When ordered PtGe0.5Sn0.5 in Pmmn is calculated with r²SCAN+SOC, the average DOS within approximately ±0.4 eV of the Fermi level is 0.370 states/eV per atom.